Relaxed structures from a DFT study of Si on N's site in Al7BN8 (Cm)

They can include metastable forms and reference structures, such as a clean host or a free molecule. Learned potentials proposed many of the starting structures, and made any amorphous part.

A periodic cell (Al105B15N119Si, charge +1, atomic moments summing to 1.1 μB), relaxed in r2SCAN with forces of up to 0.11 eV/Å left:
240
Lattice="9.7746 -9.1373 5.2844 -9.7746 -9.1373 -5.2844 4.8652 -9.1373 -10.5552" pbc="T T T"
Al -5.066 -16.439 -13.295
Al 0.068 -22.857 -13.13
N -1.708 -19.713 -13.094
N -1.708 -16.837 -13.094
Al 0.068 -13.694 -13.13
N 0.846 -21.341 -12.279
B -2.077 -18.274 -12.295
N 0.7 -18.275 -12.267
N -4.231 -15.186 -12.279
Al -2.367 -15.234 -12.27
N 0.846 -15.209 -12.279
N 2.992 -21.328 -10.672
N 2.992 -15.222 -10.672
N -1.923 -12.19 -10.677
N -1.779 -18.275 -10.645
Al -4.907 -15.231 -10.556
Al -0.032 -12.195 -10.56
N 3.131 -24.369 -10.531
Al 0.129 -21.318 -10.532
Al 0.089 -18.275 -10.53
N 3.146 -18.275 -10.521
N -1.757 -15.238 -10.537
Al 0.129 -15.233 -10.532
N 3.131 -12.181 -10.532
Al 4.861 -9.138 -10.539
Al 2.413 -10.698 -9.69
N 5.498 -25.887 -9.647
Al 2.484 -22.872 -9.644
N 5.497 -22.817 -9.629
N 0.645 -19.789 -9.621
Al 2.518 -19.774 -9.633
N 5.498 -19.825 -9.627
N 0.644 -16.761 -9.621
Al 2.517 -16.776 -9.633
N -4.272 -16.712 -9.597
Al -2.368 -16.735 -9.643
N 5.498 -16.726 -9.627
N -4.284 -13.739 -9.64
Al -2.403 -13.748 -9.647
N 0.604 -13.68 -9.634
Al 2.485 -13.678 -9.644
N 5.497 -13.733 -9.629
N 0.558 -10.687 -9.649
N 5.498 -10.664 -9.647
Al 4.708 -10.975 -8.01
Al 4.961 -22.79 -7.851
Al 0.08 -19.806 -7.852
Al 0.08 -16.744 -7.851
Al 4.961 -13.761 -7.851
Al -4.811 -13.692 -7.857
Al 0.053 -13.734 -7.859
Al -4.811 -10.669 -7.855
Al 0.062 -10.652 -7.855
N 3.034 -22.96 -7.797
N 7.923 -22.716 -7.79
N 7.923 -19.923 -7.79
Al 4.957 -19.775 -7.849
Al 9.838 -19.81 -7.847
N 3.046 -19.671 -7.789
N 3.046 -16.879 -7.789
Al 4.956 -16.775 -7.849
Al 9.838 -16.741 -7.847
N -1.842 -16.629 -7.797
N 7.924 -16.627 -7.79
N -1.856 -13.839 -7.803
N 7.923 -13.835 -7.79
N 3.034 -13.591 -7.797
N -6.729 -10.784 -7.796
N 2.897 -10.84 -7.828
N -1.852 -10.536 -7.799
N 2.898 -7.436 -7.829
Si 5.78 -9.138 -7.071
N 0.657 -21.317 -6.987
Al 2.496 -21.31 -6.974
N 5.71 -21.298 -7.001
B 7.339 -21.315 -6.986
N 10.426 -21.319 -6.982
N 0.828 -18.275 -7.009
B 2.459 -18.275 -6.987
N 5.543 -18.275 -6.983
Al 7.378 -18.275 -6.977
N 10.584 -18.275 -7.005
N 5.71 -15.252 -7.001
N -4.058 -15.217 -6.999
B -2.428 -15.227 -6.993
N 0.658 -15.233 -6.987
Al 2.496 -15.24 -6.974
B 7.339 -15.235 -6.986
N 10.426 -15.231 -6.982
B -7.304 -12.18 -7.004
N -4.225 -12.184 -6.998
Al -2.387 -12.186 -6.985
N 0.784 -12.207 -7.007
B 2.389 -12.215 -6.996
N 5.544 -12.227 -6.994
Al 7.408 -12.178 -6.986
N -4.062 -9.137 -7.016
B -2.431 -9.137 -7
N 0.66 -9.138 -6.999
Al 2.507 -9.138 -6.985
N 2.983 -18.274 -5.391
N 12.733 -18.275 -5.381
N -1.9 -15.232 -5.396
N 7.851 -15.222 -5.393
N -6.776 -12.185 -5.401
N 2.964 -12.179 -5.403
N -1.889 -9.137 -5.409
N 2.964 -6.095 -5.403
N 3.137 -21.319 -5.25
Al 0.135 -18.275 -5.253
Al 4.882 -18.275 -5.268
N 7.994 -18.275 -5.251
Al 9.856 -18.275 -5.26
Al -0.002 -15.235 -5.271
N 3.137 -15.23 -5.25
Al 9.742 -15.218 -5.276
Al -4.871 -12.183 -5.279
N -1.755 -12.196 -5.26
Al 0.108 -12.201 -5.253
Al 4.868 -12.181 -5.271
N 8.017 -12.174 -5.252
Al -4.736 -9.138 -5.255
Al 0.001 -9.137 -5.284
Al 0.107 -6.074 -5.254
Al 5.013 -21.317 -5.244
Al 5.013 -15.233 -5.244
N -6.626 -9.138 -5.243
N 3.011 -9.137 -5.203
Al 4.806 -9.137 -4.956
N 0.619 -19.82 -4.351
Al 2.501 -19.827 -4.358
Al 7.374 -19.768 -4.357
Al -2.382 -16.785 -4.364
Al 7.374 -16.782 -4.357
N 0.619 -16.729 -4.351
Al 2.501 -16.722 -4.358
N 10.333 -16.726 -4.365
Al 12.187 -16.715 -4.406
Al -2.385 -13.678 -4.363
N 0.62 -13.736 -4.357
Al 2.498 -13.744 -4.361
N 5.491 -13.674 -4.355
Al 7.371 -13.665 -4.363
N -4.228 -10.687 -4.378
Al -2.356 -10.692 -4.379
Al 7.406 -10.677 -4.359
Al -7.235 -10.64 -4.356
N 0.575 -10.649 -4.351
Al -7.235 -7.636 -4.356
N -4.228 -7.588 -4.377
Al -2.357 -7.583 -4.38
N 0.575 -7.626 -4.351
N 0.62 -4.539 -4.357
Al 2.498 -4.53 -4.361
N 5.495 -19.772 -4.348
N 5.495 -16.777 -4.348
N -4.264 -13.678 -4.35
N 10.378 -13.732 -4.349
Al 2.433 -10.661 -4.339
N 5.502 -10.7 -4.313
Al 2.433 -7.614 -4.34
Al 0.082 -16.769 -2.576
Al 9.837 -16.76 -2.57
Al 4.963 -16.742 -2.571
Al 0.087 -13.693 -2.585
Al 4.963 -13.719 -2.573
Al 9.827 -13.678 -2.575
Al -4.689 -10.671 -2.589
Al 0.072 -10.677 -2.567
Al -4.689 -7.605 -2.589
Al 0.072 -7.598 -2.568
Al 0.087 -4.583 -2.585
N -1.837 -16.88 -2.516
N 7.923 -16.876 -2.515
N 3.046 -16.628 -2.511
N 3.048 -13.831 -2.518
N -1.824 -13.587 -2.52
N 7.918 -13.572 -2.52
N -1.833 -10.793 -2.518
N 7.932 -10.783 -2.513
Al 4.964 -10.671 -2.525
N 3.045 -10.539 -2.516
N 3.044 -7.735 -2.515
Al 4.964 -7.603 -2.524
N -1.834 -7.482 -2.518
N -1.825 -4.689 -2.521
N 3.049 -4.443 -2.518
N 0.666 -18.275 -1.696
Al 2.51 -18.275 -1.689
Al -2.373 -15.227 -1.708
N 0.84 -15.227 -1.749
B 2.47 -15.232 -1.72
N 5.549 -15.228 -1.714
Al 7.387 -15.226 -1.701
N 10.558 -15.205 -1.723
B 12.164 -15.196 -1.711
B -2.404 -12.199 -1.709
N 0.674 -12.186 -1.712
Al 2.512 -12.19 -1.693
N 5.716 -12.194 -1.714
B 7.347 -12.185 -1.709
Al -2.335 -9.138 -1.696
N 0.83 -9.138 -1.735
B 2.458 -9.137 -1.71
N 5.549 -9.137 -1.701
Al 7.396 -9.137 -1.692
B -2.403 -6.076 -1.709
N 0.674 -6.09 -1.712
Al 2.512 -6.084 -1.693
Al -2.373 -3.048 -1.708
N 0.84 -3.049 -1.749
N 2.999 -15.228 -0.116
N 7.874 -12.181 -0.112
N 2.991 -9.138 -0.116
Al 0.149 -15.202 -0.016
Al 4.904 -15.23 0.006
N 8.019 -15.216 0.024
Al 0.018 -12.18 0.004
N 3.15 -12.183 0.03
Al 5.027 -12.188 0.041
Al 9.773 -12.178 0.013
Al 0.156 -9.138 0.031
Al 4.891 -9.137 0.019
N 8.031 -9.137 0.033
Al 0.018 -6.095 0.004
N 3.151 -6.093 0.03
Al 5.027 -6.087 0.041
Al 0.148 -3.074 -0.017
Al 2.519 -13.674 0.919
N 5.51 -13.734 0.934
Al 7.389 -13.734 0.921
Al 2.513 -10.694 0.922
N 5.511 -10.636 0.931
Al 7.392 -10.627 0.921
Al 2.513 -7.582 0.922
N 5.511 -7.64 0.931
Al 2.519 -4.601 0.919
Al 9.857 -10.644 2.708
N 7.938 -10.533 2.769
B 7.348 -9.138 3.56

A periodic cell (Al105B15N119Si, atomic moments summing to 0.5 μB), relaxed in r2SCAN:
240
Lattice="9.7746 -9.1373 5.2844 -9.7746 -9.1373 -5.2844 4.8652 -9.1373 -10.5552" pbc="T T T"
Al -5.026 -16.444 -13.198
Al 0.069 -22.855 -13.126
N -1.7 -19.724 -13.099
N -1.709 -16.831 -13.093
Al 0.068 -13.696 -13.13
N 0.852 -21.339 -12.278
B -2.12 -18.28 -12.303
N 0.703 -18.276 -12.268
Al -2.381 -15.231 -12.267
N 0.849 -15.212 -12.28
N -4.229 -15.102 -12.265
N 2.995 -21.324 -10.672
N 2.993 -15.231 -10.676
N -1.918 -12.187 -10.675
N -1.789 -18.272 -10.645
Al -4.895 -15.22 -10.551
Al -0.026 -12.197 -10.559
N 3.132 -24.362 -10.531
Al 0.124 -21.312 -10.535
Al 0.076 -18.275 -10.535
N 3.148 -18.276 -10.521
N -1.758 -15.237 -10.534
Al 0.124 -15.237 -10.534
N 3.127 -12.198 -10.54
Al 4.871 -9.146 -10.511
N 0.569 -10.691 -9.651
Al 2.432 -10.713 -9.68
N 5.493 -10.7 -9.678
N 5.49 -25.882 -9.618
Al 2.485 -22.867 -9.644
N 5.5 -22.807 -9.631
N 0.644 -19.786 -9.622
Al 2.516 -19.773 -9.634
N 5.501 -19.822 -9.626
N 0.643 -16.764 -9.621
Al 2.515 -16.779 -9.634
N -4.275 -16.683 -9.559
Al -2.382 -16.733 -9.645
N 5.501 -16.731 -9.627
N 5.499 -13.75 -9.637
N -4.279 -13.723 -9.627
Al -2.401 -13.746 -9.644
N 0.602 -13.687 -9.635
Al 2.483 -13.688 -9.646
Al 4.763 -10.959 -7.973
Al 4.955 -22.762 -7.855
Al 0.075 -19.803 -7.853
Al 0.076 -16.745 -7.852
Al 4.955 -13.783 -7.86
Al 0.057 -13.738 -7.857
Al 0.08 -10.653 -7.855
N 3.029 -22.94 -7.803
N 7.929 -22.709 -7.789
N 7.93 -19.918 -7.789
Al 4.958 -19.767 -7.848
Al 9.843 -19.81 -7.844
N 3.047 -19.666 -7.788
N 3.046 -16.884 -7.789
Al 4.958 -16.78 -7.849
Al 9.845 -16.741 -7.842
N -1.841 -16.628 -7.794
N 7.931 -16.632 -7.789
N -1.853 -13.839 -7.8
N 7.93 -13.842 -7.79
Al -4.805 -13.69 -7.85
N 3.03 -13.613 -7.807
N 2.907 -10.878 -7.833
N -6.725 -10.782 -7.792
Al -4.806 -10.667 -7.85
N -1.84 -10.534 -7.797
N 2.906 -7.41 -7.822
Si 5.722 -9.159 -7.084
N 0.656 -21.311 -6.985
Al 2.494 -21.305 -6.972
N 5.714 -21.275 -6.999
B 7.341 -21.31 -6.986
N 10.429 -21.322 -6.984
N 0.829 -18.275 -7.006
B 2.46 -18.274 -6.988
N 5.548 -18.273 -6.979
Al 7.384 -18.274 -6.973
N 10.591 -18.276 -7.001
N 5.714 -15.27 -7.001
N -4.054 -15.212 -6.983
B -2.426 -15.226 -6.988
N 0.658 -15.238 -6.982
Al 2.496 -15.244 -6.972
B 7.341 -15.237 -6.988
N 10.431 -15.229 -6.98
N 5.544 -12.298 -6.997
B -7.302 -12.186 -6.999
N -4.218 -12.18 -6.992
Al -2.378 -12.185 -6.983
N 0.784 -12.213 -7.007
B 2.396 -12.207 -7.015
Al 7.394 -12.181 -6.99
N -4.055 -9.135 -7.011
B -2.421 -9.137 -6.997
N 0.689 -9.14 -7.004
Al 2.555 -9.147 -6.991
N 2.986 -18.273 -5.388
N 12.739 -18.278 -5.372
N -1.895 -15.232 -5.389
N 7.856 -15.222 -5.39
N -6.769 -12.19 -5.401
N 2.97 -12.181 -5.399
N -1.872 -9.137 -5.411
N 2.971 -6.089 -5.396
Al 4.886 -18.271 -5.264
Al 9.871 -18.275 -5.254
Al 0.003 -15.235 -5.266
Al 9.749 -15.217 -5.272
Al -4.868 -12.179 -5.273
N -1.744 -12.196 -5.258
Al 0.121 -12.202 -5.252
Al 4.876 -12.171 -5.286
N 8.015 -12.17 -5.254
Al -4.738 -9.138 -5.25
Al 0.024 -9.139 -5.29
Al 0.115 -6.074 -5.255
N 3.14 -21.314 -5.249
Al 5.018 -21.311 -5.243
Al 0.138 -18.274 -5.248
N 8.004 -18.273 -5.247
N 3.141 -15.232 -5.248
Al 5.019 -15.228 -5.245
N -6.627 -9.139 -5.234
N 3.017 -9.133 -5.196
Al 4.828 -9.09 -4.998
Al 2.504 -19.825 -4.353
Al 7.382 -19.766 -4.353
Al -2.377 -16.785 -4.358
Al 7.381 -16.78 -4.354
Al 2.504 -16.721 -4.352
N 10.347 -16.723 -4.364
Al 12.211 -16.709 -4.389
Al -2.379 -13.676 -4.359
N 0.627 -13.739 -4.352
Al 2.507 -13.74 -4.361
N 5.492 -13.669 -4.351
Al 7.371 -13.66 -4.364
N 10.377 -13.726 -4.351
N -4.215 -10.685 -4.377
Al -2.346 -10.69 -4.38
Al 7.393 -10.669 -4.368
N 0.587 -10.649 -4.351
N -4.22 -7.59 -4.377
Al -2.349 -7.585 -4.381
N 0.583 -7.624 -4.353
N 0.625 -4.538 -4.36
Al 2.505 -4.53 -4.361
N 0.621 -19.818 -4.345
N 5.501 -19.766 -4.343
N 5.501 -16.773 -4.344
N 0.622 -16.73 -4.342
N -4.257 -13.675 -4.344
Al 2.452 -10.657 -4.342
N 5.494 -10.679 -4.319
Al -7.252 -10.645 -4.35
Al -7.248 -7.64 -4.34
Al 2.445 -7.612 -4.339
Al 0.086 -16.769 -2.563
Al 9.855 -16.763 -2.569
Al 4.968 -16.741 -2.566
Al 0.094 -13.695 -2.578
Al 4.967 -13.716 -2.571
Al 9.831 -13.675 -2.574
Al -4.693 -10.671 -2.591
Al 0.08 -10.678 -2.571
Al -4.697 -7.607 -2.589
Al 0.078 -7.601 -2.572
Al 0.09 -4.586 -2.589
N -1.833 -16.88 -2.51
N 7.935 -16.876 -2.513
N 3.05 -16.63 -2.506
N 3.052 -13.832 -2.512
N -1.818 -13.586 -2.518
N 7.92 -13.57 -2.519
N -1.826 -10.792 -2.518
N 7.93 -10.78 -2.515
Al 4.965 -10.661 -2.535
N 3.046 -10.538 -2.509
N 3.043 -7.736 -2.506
Al 4.963 -7.598 -2.51
N -1.828 -7.486 -2.52
N -1.822 -4.693 -2.525
N 3.054 -4.445 -2.515
N 0.843 -3.058 -1.755
N 0.667 -18.273 -1.683
Al 2.51 -18.275 -1.678
Al -2.368 -15.226 -1.704
N 0.842 -15.227 -1.736
B 2.472 -15.232 -1.709
N 5.554 -15.226 -1.71
Al 7.394 -15.225 -1.702
N 10.559 -15.201 -1.724
B 12.169 -15.204 -1.721
B -2.399 -12.197 -1.708
N 0.679 -12.184 -1.712
Al 2.517 -12.188 -1.691
N 5.717 -12.188 -1.715
B 7.347 -12.181 -1.711
Al -2.334 -9.139 -1.697
N 0.833 -9.139 -1.734
B 2.462 -9.136 -1.709
N 5.55 -9.135 -1.692
Al 7.396 -9.135 -1.691
B -2.401 -6.082 -1.711
N 0.677 -6.093 -1.715
Al 2.515 -6.085 -1.689
Al -2.372 -3.053 -1.71
N 3 -15.23 -0.11
N 7.876 -12.179 -0.11
N 2.994 -9.138 -0.111
Al 0.148 -15.208 0.006
Al 4.904 -15.233 0.009
N 8.026 -15.216 0.023
Al 0.021 -12.178 0.002
N 3.154 -12.183 0.034
Al 5.03 -12.187 0.041
Al 9.775 -12.175 0.016
Al 0.157 -9.14 0.029
Al 4.894 -9.138 0.024
N 8.034 -9.137 0.035
Al 0.019 -6.104 -0.001
N 3.155 -6.094 0.034
Al 0.144 -3.088 -0.021
Al 5.03 -6.084 0.051
Al 2.519 -13.674 0.924
N 5.513 -13.735 0.933
Al 7.392 -13.735 0.92
Al 2.516 -10.694 0.925
N 5.515 -10.636 0.935
Al 7.397 -10.626 0.925
Al 2.516 -7.583 0.925
N 5.516 -7.64 0.937
Al 2.519 -4.603 0.922
Al 9.863 -10.645 2.72
N 7.942 -10.535 2.772
B 7.355 -9.139 3.571

A periodic cell (Al105B15N119Si, charge +2, atomic moments summing to 0.5 μB), relaxed in r2SCAN with forces of up to 0.17 eV/Å left:
240
Lattice="9.7746 -9.1373 5.2844 -9.7746 -9.1373 -5.2844 4.8652 -9.1373 -10.5552" pbc="T T T"
N -1.99 -19.882 -13.197
Al -4.921 -16.626 -13.249
Al 0.051 -22.874 -13.137
Al 0.015 -19.796 -13.131
Al 0.072 -13.67 -13.135
N -1.65 -16.628 -12.98
Si -3.38 -18.783 -12.581
N 0.781 -21.321 -12.296
N 0.632 -18.278 -12.272
N -4.218 -15.251 -12.283
N 0.863 -15.169 -12.258
Al -2.376 -15.057 -12.213
B -2.076 -17.595 -11.927
N 2.959 -21.327 -10.675
N 2.996 -15.213 -10.675
N -1.933 -12.158 -10.678
Al 4.861 -21.325 -10.554
Al -4.903 -15.237 -10.56
Al -0.041 -12.174 -10.561
N 3.128 -24.378 -10.526
Al 0.117 -21.316 -10.537
N 3.111 -18.274 -10.53
Al 0.145 -18.224 -10.493
N -1.723 -18.073 -10.548
N -1.752 -15.162 -10.494
Al 0.139 -15.194 -10.512
N 3.105 -12.188 -10.538
N -4.256 -16.75 -9.657
Al 2.398 -10.697 -9.703
N 5.433 -10.7 -9.691
N 5.517 -25.92 -9.649
Al 2.474 -22.882 -9.647
N 5.488 -22.825 -9.629
N 0.613 -19.776 -9.625
Al 2.5 -19.776 -9.632
N 5.478 -19.831 -9.633
Al 2.536 -16.759 -9.627
N 0.671 -16.713 -9.6
N 5.48 -16.742 -9.632
N -4.285 -13.742 -9.644
Al -2.407 -13.682 -9.611
Al 2.468 -13.676 -9.645
N 5.48 -13.75 -9.639
N 0.594 -13.649 -9.619
N 0.548 -10.674 -9.644
Al -2.375 -16.604 -9.53
Al 4.662 -11.023 -8.031
Al 4.942 -22.839 -7.857
Al 4.945 -19.793 -7.852
Al 9.826 -19.8 -7.856
Al 9.826 -16.746 -7.854
Al 4.923 -13.809 -7.868
Al -4.823 -13.697 -7.862
Al -4.827 -10.673 -7.856
Al 0.043 -10.653 -7.854
N 3.031 -22.982 -7.797
N 7.924 -22.645 -7.798
N 7.907 -19.909 -7.797
Al 0.078 -19.806 -7.843
N 3.032 -19.678 -7.793
N 3.041 -16.881 -7.782
Al 4.948 -16.797 -7.848
Al 0.091 -16.73 -7.833
N 7.909 -16.646 -7.798
N 7.905 -13.904 -7.808
N -1.865 -13.82 -7.777
Al 0.046 -13.723 -7.844
N 3.008 -13.593 -7.801
N -6.743 -10.788 -7.796
N 2.879 -10.838 -7.831
N -1.87 -10.53 -7.792
N 3.005 -7.507 -7.816
N -1.835 -16.598 -7.744
N 0.656 -21.325 -6.996
Al 2.493 -21.322 -6.977
N 5.696 -21.324 -7.008
B 7.33 -21.282 -6.998
N 10.419 -21.303 -6.983
N 0.822 -18.273 -7.008
B 2.451 -18.278 -6.984
N 5.531 -18.295 -6.981
Al 7.366 -18.278 -6.974
N 10.576 -18.273 -7.007
N 5.699 -15.278 -7.002
B 7.33 -15.273 -6.999
N -4.07 -15.233 -7.02
B -2.436 -15.215 -6.965
N 0.65 -15.219 -6.971
Al 2.485 -15.242 -6.965
N 10.415 -15.238 -6.982
N 5.482 -12.29 -6.999
Al 7.332 -12.332 -6.984
B -7.318 -12.21 -7.035
N -4.24 -12.187 -6.997
Al -2.402 -12.173 -6.967
N 0.77 -12.198 -6.996
B 2.373 -12.221 -6.998
Al 2.469 -9.157 -6.997
N -4.085 -9.139 -7.005
B -2.453 -9.14 -6.994
N 0.638 -9.139 -6.993
N -6.799 -12.231 -5.452
N 2.971 -18.277 -5.391
N 12.725 -18.277 -5.389
N -1.919 -15.221 -5.38
N 7.846 -15.223 -5.395
N 2.956 -12.186 -5.397
N -1.926 -9.145 -5.396
N 2.978 -6.109 -5.413
N 3.132 -21.325 -5.254
Al 4.869 -18.279 -5.267
Al 9.854 -18.263 -5.26
Al 14.619 -18.289 -5.28
Al -0.017 -15.228 -5.26
Al 9.741 -15.227 -5.273
Al -4.898 -12.197 -5.285
Al 4.853 -12.208 -5.265
N 8 -12.153 -5.276
N 3.119 -9.155 -5.272
Al -0.031 -9.147 -5.28
Al 0.118 -6.096 -5.267
Al 5.005 -21.317 -5.249
Al 0.129 -18.274 -5.249
N 7.99 -18.261 -5.249
N 3.128 -15.227 -5.244
Al 5.003 -15.241 -5.243
N -1.78 -12.181 -5.239
Al 0.091 -12.191 -5.241
N -6.655 -9.142 -5.218
Al -4.764 -9.139 -5.248
Al 4.946 -9.19 -5.133
Al -7.315 -10.709 -4.486
N 0.611 -19.827 -4.36
Al 2.491 -19.832 -4.363
Al 7.362 -19.748 -4.353
Al -2.395 -16.784 -4.358
Al 7.359 -16.777 -4.355
Al 2.491 -16.721 -4.356
N 10.352 -16.725 -4.352
Al 12.215 -16.727 -4.387
N -4.29 -13.688 -4.358
Al -2.408 -13.674 -4.354
Al 2.477 -13.745 -4.354
N 5.493 -13.685 -4.352
Al 7.373 -13.662 -4.356
N 10.367 -13.729 -4.356
Al -2.418 -10.694 -4.355
Al 7.419 -10.656 -4.352
N 0.591 -10.638 -4.356
Al 2.458 -10.649 -4.362
N -4.265 -7.583 -4.366
Al -2.379 -7.582 -4.386
N 0.597 -7.649 -4.367
Al 2.468 -7.65 -4.375
N 0.616 -4.553 -4.378
Al 2.492 -4.543 -4.379
N 5.483 -19.775 -4.346
N 5.482 -16.783 -4.344
N 0.61 -16.727 -4.35
N 0.599 -13.73 -4.345
N -4.31 -10.692 -4.346
N 5.528 -10.714 -4.337
Al -7.229 -7.617 -4.34
Al 0.072 -16.769 -2.577
Al 9.818 -16.767 -2.573
Al 4.952 -16.741 -2.569
Al 0.062 -13.694 -2.573
Al 4.954 -13.72 -2.573
Al 9.837 -13.693 -2.575
Al 0.062 -10.68 -2.576
Al 0.064 -7.614 -2.586
Al 4.949 -7.629 -2.566
Al -4.63 -7.549 -2.565
Al 0.082 -4.597 -2.607
N -1.846 -16.879 -2.515
N 7.908 -16.876 -2.51
N 3.036 -16.625 -2.504
N 3.038 -13.834 -2.514
N -1.858 -13.581 -2.511
N 7.923 -13.572 -2.52
N -1.854 -10.794 -2.519
N 7.935 -10.769 -2.519
Al 4.962 -10.665 -2.549
N 3.043 -10.541 -2.534
N 3.04 -7.752 -2.544
N -1.862 -7.489 -2.523
N -1.826 -4.686 -2.529
N 3.038 -4.46 -2.542
N 0.826 -3.066 -1.773
N 0.659 -18.282 -1.708
Al 2.5 -18.268 -1.692
Al -2.386 -15.233 -1.701
N 0.826 -15.23 -1.739
B 2.455 -15.229 -1.718
N 5.542 -15.227 -1.711
Al 7.379 -15.223 -1.703
N 10.587 -15.234 -1.737
B 12.201 -15.217 -1.708
B -2.438 -12.187 -1.719
N 0.658 -12.186 -1.712
Al 2.499 -12.186 -1.703
N 5.714 -12.189 -1.727
B 7.342 -12.184 -1.71
Al -2.373 -9.153 -1.707
N 0.819 -9.145 -1.742
B 2.452 -9.147 -1.724
N 5.55 -9.139 -1.717
Al 7.393 -9.131 -1.682
B -2.398 -6.055 -1.704
N 0.663 -6.105 -1.731
Al 2.502 -6.105 -1.719
Al -2.383 -3.044 -1.718
N 2.991 -15.223 -0.102
N 7.869 -12.179 -0.12
N 2.982 -9.145 -0.133
Al 0.109 -3.113 -0.051
Al 0.141 -15.219 0.001
Al 4.892 -15.217 0.003
N 8.022 -15.225 0.02
N 3.142 -12.177 0.019
Al 5.02 -12.182 0.03
Al 9.769 -12.185 0.004
Al 0.133 -9.149 0.018
Al 4.882 -9.14 0.004
N 8.026 -9.134 0.037
Al 0.016 -6.111 -0.012
N 3.133 -6.115 0.007
Al 5.011 -6.101 0.024
Al 2.506 -13.657 0.911
N 5.508 -13.729 0.93
Al 7.39 -13.734 0.912
Al 2.497 -10.69 0.911
N 5.503 -10.633 0.923
Al 7.385 -10.626 0.918
Al 2.499 -7.6 0.91
N 5.498 -7.645 0.924
Al 2.5 -4.633 0.898
Al 9.848 -10.651 2.697
N 7.93 -10.531 2.764
B 7.338 -9.135 3.555
